crystal	space group	system	theory	energy gain upon self-trapping [eV]	Et − Ev [eV]	lattice distortion energy [eV]	barrier height for site-to-site hopping [eV]
C₉H₅CrNO₄	#14	hole trapped by its own lattice distortion	r²SCAN+rVV10	0.24	0.54	0.30	0.11